DFT results

With r2SCAN+U, we obtain for Co(VO)2(PO4)2 (P21/c) a mean atomic volume of 11 A^3/atom. With r²SCAN, we obtain for Fe<sub>2</sub>Co<sub>3</sub>Ga (P-3m1) a B<sub>0</sub> of 208 GPa. Calculations on LaIn<sub>4</sub> (Imma) with r²SCAN yield a net magnetic moment μ of 0.0 μ_B/atom. Calculations on pyrochlore Y2Ti2O7 (Fd-3m) with HSE yield a net magnetic moment μ of 0.0 μ_B/atom.